{"formula": "O2Zr", "sg": "No. 137", "case": "tetragonal phase, tensile loading in the [110] direction, all other stress components relaxed", "xc": "DFT-PBEsol", "remark": "not checked against measurements; in r2SCAN an instability sets in before the peak", "engineering strain corresponding to the ideal tensile strength [%]": 48.8}
{"formula": "Al3Sc", "sg": "Pm-3m", "case": "L12 structure, in tension along [221], other stresses relaxed", "xc": "DFT-r2SCAN", "remark": "not checked against measurements", "engineering strain corresponding to the ideal tensile strength [%]": 17.5}
{"formula": "BN", "sg": "No. 194", "case": "layered hexagonal structure, uniaxial tension along [10-10], other stresses relaxed", "xc": "r2SCAN+rVV10", "remark": "not checked against measurements", "engineering strain corresponding to the ideal tensile strength [%]": 17.5}
{"formula": "O2Sn", "sg": "No. 136", "case": "rutile-type structure, uniaxial tension along [100], other stresses relaxed", "xc": "DFT-PBEsol", "remark": "not checked against measurements; in r2SCAN an instability sets in before the peak", "engineering strain corresponding to the ideal tensile strength [%]": 27.5}